Calculated properties

1. a free-standing (100) film of 6 cation layers cut from monoclinic (P21/c) HfO2, with 2 HCl taken up on each face per 27 Å² cell: r²SCAN+rVV10 (remark: not checked against measurements; sensitive to the arrangement of H) absolute vacuum-level difference between the two surfaces 0.00 eV, change in ionization potential relative to the bare film (from the bulk VBM, averaged over both surfaces) 0.68 eV
2. Si-I, Oᵢ-N_Si, most favourable atomic arrangement for each defect charge: DFT-HSE06 (remark: a charge isn't stable at this strain) (0/-1) transition level above the valence band maximum under +2% biaxial (001) in-plane strain, for the lowest-energy orientation 0.827 eV